First-principles data

With HISS, we obtain for a 2D slab of monoclinic TeSe2 (space group C2) (2 layers) a theoretical smallest valence-to-conduction band gap at the same k-point of 2.615 eV and a hole effective mass (harmonic mean over directions) of 0.665 m_e.

Calculations on orthorhombic Mn2Fe10Pt2CoNi (space group Imm2) with r2SCAN meta-GGA yield an electronic density of states near the Fermi level (within about 0.4 eV) of 0.540 states/eV per atom, a spin polarization around the Fermi energy of -48.72 %, a maximum atom-resolved spin moment of 3.611 μB and a formation energy referenced to the Amm2 phases of MnFe5PtCo and MnFe5PtNi of -2.579 meV per atom.